Computed values

We ran r2SCAN-D4//ωB97X-D3(BJ) on gaseous NiF(iPr-amd) (name: (N,N'-diisopropylacetamidinato)fluoronickel) (remark: the singlet is spin-contaminated, so the true gap may differ much) and found that its relative electronic energy of the singlet (triplet = 0) is 0.33 eV.